## monoclinic Mg₅VO₆ in C2/m, no. 12, (010) slab, 4.5 Å thick
mBEEF results
remark: doubtful
vacuum work function: 3.04 eV

## ScPt5Zn4 in P4/mmm, (110) surface, 6.1 Å film
HSE06 results
vacuum work function: 4.40 eV

## Nb₈Mo, (110)-oriented film, ca. 14 Å thick
PBEsol results
vacuum work function: 4.60 eV

## CuAl₅, (110)-oriented film, approximately 9 Å thick, {111} in cubic notation
LDA results
vacuum work function: 4.05 eV